Calculated properties

r2SCAN gives intermetallic Fe4Ni5Al10 (space group P4/m, #83) a largest local moment of 1.59 μB, a magnetization of 0.00 T, an unsigned degree of spin polarisation at EF of 0.00 % and an energetic preference for ferromagnetism over the lowest-lying alternative ordering of -104 meV per magnetic atom.